Ag3Bi2KRb2 [R-3m] | r2SCAN shifted to the HSE06 gap with spin–orbit coupling | calculated absorption onset energy minus bandgap: 0.23 eV | optical absorption edge at 10 μm⁻¹ (direct transitions only): 1.97 eV | 589 nm absorption coefficient due to k-conserving transitions: 20 per μm | ideal solar conversion efficiency of a 0.5 micron thick PV cell without phonon-assisted absorption: 25.3 %
As3BiLa2Rh4 [P-4m2] | r2SCAN | plasma frequency: 2.99 eV | Fermi-surface rms average of vF: 3.31 ×10⁵ m/s | figure of merit ρ0λ: 19.4 ×10⁻¹⁶ Ω m² | minimum plasma frequency: 2.47 eV | maximum plasma frequency: 3.22 eV | resistivity scaling figure of merit ρλ for the best axis: 16.5 ×10⁻¹⁶ Ω m²